{"compound": "ordered Ge0.75Si0.25O2", "space_group": "P2_1/c, monoclinic", "method": "r2SCAN meta-GGA", "E_coh [eV/atom]": 5.28}
{"compound": "Lu2Sc2SiBiTe2", "space_group": "Cmmm, orthorhombic", "method": "r2SCAN meta-GGA", "E_coh [eV/atom]": 4.63, "N(EF) [per eV per atom]": 0.347}
{"compound": "In2GeO2N2", "space_group": "Imma", "method": "r2SCAN+rVV10", "E_coh [eV/atom]": 4.42}
{"compound": "Hf2TaPt6 intermetallic", "space_group": "Cmcm, orthorhombic", "method": "r2SCAN meta-GGA", "E_coh [eV/atom]": 7.10, "N(EF) [per eV per atom]": 0.36}